{"compound": "an isolated pair of neutral Cd and Bi atoms", "system": "lowest electronic state found, classical scattering by the repulsive part of the potential, Cd striking Bi at rest, by laboratory energy", "method": "scalar-relativistic r²SCAN", "remark": "not checked against measurements", "nuclear stopping cross section at 154 eV [eV Å²]": 412, "nuclear stopping cross section at 461 eV [eV Å²]": 820, "nuclear stopping cross section at 1538 eV [eV Å²]": 1580, "nuclear stopping cross section at 4614 eV [eV Å²]": 2660}
{"compound": "WSi2", "space_group": "I4/mmm, No. 139", "system": "C11b structure, under a constant hydrostatic tension of 2 GPa, in tension along [100], other stresses relaxed, stress and strain counted from the hydrostatic state", "method": "DFT (r2SCAN)", "spacing of the Si-Si neighbours stretched most by the load at 0% strain in tension [angstrom]": 2.637, "spacing of the Si-Si neighbours stretched most by the load at 1% strain in tension [angstrom]": 2.645, "spacing of the Si-Si neighbours stretched most by the load at 2.5% strain in tension [angstrom]": 2.656, "spacing of the Si-Si neighbours stretched most by the load at 5% strain in tension [angstrom]": 2.676, "spacing of the Si-Si neighbours stretched most by the load at 7.5% strain in tension [angstrom]": 2.698, "spacing of the Si-Si neighbours stretched most by the load at 10% strain in tension [angstrom]": 2.720}
{"compound": "a-InGaZnO (In:Ga:Zn = 1:1:2)", "system": "O atom (bonded to 4 In; 3.57 Å from the defect) at interstitial H (charge -1; as a hydroxyl; nearest metals Zn at 2.4 Å, Zn at 2.4 Å, Zn at 2.5 Å, Ga at 2.8 Å and In at 3.0 Å)", "method": "LAK on r²SCAN geometries", "remark": "such values missed their lab check; a learned potential made the glass; it may ionize in a larger cell; metals trap two of the electrons, and in HSE06 such forms are almost never as stable as charge +1; the sign means little, as η is near 1", "¹⁷O quadrupolar coupling constant C_Q [MHz]": -1.75}
{"compound": "Cu(111) (clean surface)", "system": "reaction Hf(NMe2)4 → Hf(NMe2)3* + NMe2* (Hf(NMe2)4 = tetrakis(dimethylamido)hafnium) at a full inhibitor layer of methanethiol (bound by MeSH → CH3S* + ½ H2; 6.1 per nm²), less one molecule per cell,, 1.48 nm² cell", "method": "rev-vdW-DF2//r²SCAN+rVV10", "remark": "not checked against measurements; the inhibitors move aside, over an unknown barrier", "E_TS − E(separated reactants) [eV]": 0.32, "activation barrier from the adsorbed state [eV]": 0.65, "ΔE_r for forming the adsorbed products from the non-interacting reactants [eV]": 0.11}
{"compound": "(010)-oriented monoclinic HfO2 between two (001)-oriented TiN electrodes with O added at an areal density of 3.7 nm⁻²", "system": "Ti atom (bonded to 2 O at 1.88 to 2.03 Å and 5 N at 2.11 to 2.56 Å; bonded to the added O; 0.4 Å outside the electrode's outer plane) at interstitial O (1.7 Å into the monoclinic HfO2(010) from the electrode's outer plane) in a stack", "method": "r²SCAN ΔSCF", "remark": "atoms' shifts narrowly missed their lab check; one small model of the interface; includes a wider rearrangement of the stack", "Ti 2p3/2 binding energy relative to the Fermi level, calibrated to one measured line [eV]": 456.31, "Ti 2p core-level shift relative to the mean binding energy inside the defect-free electrode [eV]": 1.34}
{"compound": "gas-phase protolysis Ir(C2H4)2Cp + HCOOH → Ir(C2H4)2(HCOO) + CpH", "method": "ωB97X-D3(BJ)", "singlet TS entropy relative to isolated reactants (T = 298 K, p = 1 bar) [J/(mol K)]": -185.3, "ΔZPE‡ (singlet, relative to separated reactants) [kJ/mol]": -9.3}
{"compound": "the gas-phase dissociative ionization e⁻ + InEt(hmds) → InEt + hmds⁺ (rearranged) + 2 e⁻", "system": "hmds: bis(trimethylsilyl)amido", "method": "PBE0-D3(BJ)//ωB97X-D3(BJ)", "remark": "not checked against measurements", "thermochemical onset at 0 K [eV]": 7.69}
{"compound": "a-InGaZnO (In:Ga:Zn = 10:1:1)", "system": "O atom (bonded to 4 In; 3.17 Å from the defect) at an O vacancy (charge +2; the missing O was bonded to 3 In; nearest metals In at 2.1 Å, In at 2.3 Å, In at 2.5 Å, In at 2.9 Å and In at 3.4 Å)", "method": "HSE06 on r²SCAN geometries", "remark": "such values missed their lab check; a learned potential made the glass", "¹⁷O quadrupolar coupling constant C_Q [MHz]": 3.79}
{"compound": "[AuCl(H2O)] + Cl⁻ = [AuCl2]⁻ + H2O in water", "method": "ωB97M-V/C-PCM//B3LYP-D4 with no outer waters", "remark": "the same calculation in ωB97M-V/SMD missed its lab check", "log10 of the stability constant at 25 °C": 12.4}
{"compound": "gas-phase dissociation GeCl2(OMe) → GeCl2 + OCH3", "method": "PBE0-D3(BJ)//ωB97X-D3(BJ)", "remark": "not checked against measurements", "bond dissociation energy D_0 [eV]": 1.62}
{"compound": "Si", "space_group": "Fd-3m, No. 227", "system": "shear displacement of 1/2[1-10] across the (111) slip plane, in the glide set", "method": "DFT (r2SCAN)", "remark": "not checked against measurements", "unstable stacking energy, atoms relaxed only perpendicular to the fault plane [mJ/m²]": 4647, "fractional slip displacement at the energy maximum, relaxed only along the plane normal": 0.5, "theoretical shear strength from the maximum slope of the γ-surface slip path, with relaxation only perpendicular to the slip plane [GPa]": 47.68}
{"compound": "Ir(111) (clean surface)", "system": "reaction SiMe3(NMe2) → SiMe3* + NMe2* (SiMe3(NMe2) = (dimethylamino)trimethylsilane), 1.02 nm² cell, gas at 10 Pa", "method": "transition-state theory on r²SCAN+rVV10", "remark": "this method missed its lab check on sticking probabilities; a structure isn't fully relaxed; the product can fall back, so it assumes a further step that takes 1 s; with estimated vibrations", "log10 of the net turnover frequency in s⁻¹ at 150 °C, neglecting competing reactions": -0.7, "log10 of the net turnover frequency in s⁻¹ at 250 °C, neglecting competing reactions": 0.2, "log10 of the net turnover frequency in s⁻¹ at 350 °C, neglecting competing reactions": -1.7, "log10 of the net turnover frequency in s⁻¹ at 450 °C, neglecting competing reactions": -3.6}
{"compound": "layered hexagonal (held flat) Al0.75Sc0.25N with Gd on 16.7% of the cation sites", "system": "stress-free, one quasi-random Al28Sc12Gd8N48 cell", "method": "r²SCAN+rVV10", "Q_Bader(Al), mean [e]": 2.49, "Q_Bader(Gd), mean [e]": 1.86, "Q_Bader(Sc), mean [e]": 1.89, "Q_Bader(N), mean [e]": -2.23}
{"compound": "YNiGe2", "space_group": "Cmcm, No. 63", "system": "r2SCAN structure, axes a < c < b", "method": "DFT (r2SCAN)", "a-axis ρ₀λ figure of merit in the constant-mean-free-path approximation [×10⁻¹⁶ Ω m²]": 12.8, "resistivity–mean free path product for transport along b, constant-λ approximation [×10⁻¹⁶ Ω m²]": 22.6, "ρλ along the c axis at constant λ [×10⁻¹⁶ Ω m²]": 12.5, "product of bulk resistivity and electron mean free path ρ_0λ (constant λ, conductivity averaged over directions) [×10⁻¹⁶ Ω m²]": 14.8}
{"compound": "Hacac adsorbed on Ru/Si-terminated CsCl-type RuSi(110)", "system": "Hacac: acetylacetone (enol)", "method": "detailed balance with unit sticking on r²SCAN+rVV10//rev-vdW-DF2", "remark": "the same calculation in rev-vdW-DF2 missed its lab check on binding energies", "log10 k_des (s⁻¹) at 200 °C": 10.2, "log10 k_des (s⁻¹) at 300 °C": 11.8, "log10 k_des (s⁻¹) at 400 °C": 12.8}
{"compound": "GaN", "system": "Mg incorporated on the Ga sublattice, charge -1, no free-carrier scattering, 1e20 defects/cm³", "method": "HSE06 (partly with r²SCAN force constants) + T-matrix and Boltzmann transport", "remark": "the same calculation in r2SCAN missed its lab check on dopants that give free carriers", "mean inverse phonon lifetime at 1 THz from the defect mass difference alone [ns⁻¹]": 0.018, "mean inverse phonon lifetime at 1.5 THz from the defect mass difference alone [ns⁻¹]": 0.088, "mean inverse phonon lifetime at 2 THz from the defect mass difference alone [ns⁻¹]": 0.27, "mean inverse phonon lifetime at 3 THz from the defect mass difference alone [ns⁻¹]": 1.3, "mean inverse phonon lifetime at 4 THz from the defect mass difference alone [ns⁻¹]": 4.5, "mean inverse phonon lifetime at 6 THz from the defect mass difference alone [ns⁻¹]": 35}
{"compound": "amorphous InGaO_x (In/Ga = 1/1)", "system": "O atom (bonded to 1 In and 3 Ga at 1.87 to 2.30 Å), defect-free, quenched sample 2", "method": "DFT (r2SCAN)", "remark": "such values missed their lab check; a learned potential made the glass", "¹⁷O quadrupolar coupling constant C_Q [MHz]": 3.39, "EFG asymmetry parameter η": 0.80}
{"compound": "LaF3 (0001)", "system": "ligand transfer F* + Hhfac → hfac* + HF, which hands hfac to a top La atom (originally bonded to 9 F), 1.33 nm² cell", "method": "HSE06-D3(BJ)//r²SCAN+rVV10", "remark": "r2SCAN+rVV10 missed its lab check on barriers; includes a rearrangement after desorption; the barrier may be largely the molecule's release from another site; the saddle may be that of another motion", "overall activation energy with desorption included, taken as the largest climb from any state to a later one [eV]": 0.78}
{"compound": "gas-phase dissociation Ru(allyl)I(CO) → Ru(allyl)(CO) + I", "method": "PBE0-D3(BJ)//ωB97X-D3(BJ)", "remark": "not checked against measurements", "bond dissociation energy D_0 [eV]": 2.92}
{"compound": "Ti(HI)NI2 adsorbed on the N/Ti-terminated TiN(100) surface", "method": "rev-vdW-DF2", "remark": "a bond is so stretched that an adsorbate may be little more than its pieces", "minimum adsorbate–surface Ti–N distance [angstrom]": 2.00, "minimum Ti-Ti bond length between adsorbate and surface [angstrom]": 2.76, "minimum adsorbate–surface I–Ti distance [angstrom]": 3.00, "minimum adsorbate–surface N–Ti distance [angstrom]": 1.89, "intra-adsorbate I–H bond length [angstrom]": 1.65, "maximum Ti-I bond length within the adsorbate [angstrom]": 2.75}
{"compound": "gaseous [(AlMe2Cl)2]⁺", "system": "doublet, cation of: chlorodimethylaluminium dimer", "method": "ωB97X-D3(BJ)", "lowest methyl ligand spin population (Hirshfeld)": 0.00, "highest Hirshfeld spin population on one methyl ligand": 0.72, "integrated spin density on each Cl atom (Hirshfeld partitioning)": 0.02}
{"compound": "aqueous speciation reaction [Si(OH)4] + C6H8O7 = [Si(C6H6O7)(OH)2(H2O)] + H2O", "system": "ligand, in any protonation state: citrate", "method": "ωB97M-V/C-PCM//B3LYP-D4 with no outer waters", "remark": "not checked against measurements, and ωB97M-V/SMD's mean absolute error on binding constants is 8.1 log units", "log_10 K (25 °C)": -4.2}
{"compound": "reaction Sc(CH3NC(CH3)NCH2)(Me-amd)2* → Sc(Me-amd)2* + CH3NC(CH3)NCH2* on Sc/Si-terminated ScSi(010) (axes c < a < b)", "system": "Me-amd: N,N'-dimethylacetamidinate", "method": "RPBE//rev-vdW-DF2", "remark": "this method puts whole depositions too far uphill; the program warned about an electronic state", "Δ_rE for separately adsorbed species [eV]": -0.52}
{"compound": "reaction MoCp(CO)2(NO)* → Mo(cyclo[CCHCHCHCH])(CO)2(NO)* + H* on Mo(110) precovered with 1.1 (Cp) per nm²", "system": "1.75 nm² cell", "method": "harmonic transition-state theory on rev-vdW-DF2", "remark": "this method missed its lab check on clean surfaces' barriers; it may split as it lands; the barrier may be too high, as the path starts above the reactants' lowest state; may be too fast, as any rise to the separated fragments isn't counted", "lg(k_fwd/s⁻¹) at 200 °C": -9.4, "lg(k_fwd/s⁻¹) at 300 °C": -5.6, "lg(k_fwd/s⁻¹) at 400 °C": -2.9}